Calculated properties

| compound | symmetry | theory | result |
|---|---|---|---|
| ZrPd3Au4 | Immm | DFT-r2SCAN | principal component of the electric field gradient at the zirconium site -2.18 ×10²¹ V/m²; EFG asymmetry parameter η at the Zr site 0.84; Zr quadrupolar coupling constant C_Q (absolute value) 9.27 MHz; frequency of the uppermost Zr NQR line 2.51 MHz |
| YCu3Te3 | R-3 | DFT-r2SCAN | bulk-to-shear modulus ratio 3.37; longitudinal sound velocity v_L 3.31 km/s; shear wave velocity 1.53 km/s; average sound velocity 1.72 km/s; θ_D 178 K; glass limit of κ_lat 0.43 W/(m·K) |
| Cu2Fe3V(PO4)6 | P1 | r2SCAN+U shifted to the HSE06 gap | refractive index n (λ → ∞) 1.95; ε_∞ 3.80; refractive index at a wavelength of 589 nm 2.08; optical birefringence (λ → ∞) 0.121; birefringence (λ = 589 nm) 0.180; optical absorption edge at 1 μm⁻¹ (direct transitions only) 2.48 eV |
| PaPtBe | P6_3/mmc | DFT-r2SCAN | avg. Bader charge (Pa) 1.67 e; avg. Bader charge (Pt) -2.90 e; avg. Bader charge (Be) 1.22 e |
| BaSrGdNbO6 | P-1 | DFT-HSE06 | computed energy band gap 4.6 eV |
| Sc6CSe3S2 | C2/m | DFT-r2SCAN | reflectance (λ = 450 nm) 23 %; reflectance (λ = 550 nm) 19 %; reflectance (λ = 633 nm) 27 %; reflectance (λ = 650 nm) 30 % |
| Ba3Fe2RhO9 | P-3m1 | r2SCAN+U | effective hole mass parallel to the ab plane 3.0 mₑ; c-axis hole effective mass 20 mₑ |
| Rb2NaZnBi2 | Ibam | r2SCAN+rVV10 | worst-axis resistivity scaling figure of merit ρ_0 × λ 258 ×10⁻¹⁶ Ω m²; spin polarization P of the electric current -20 % |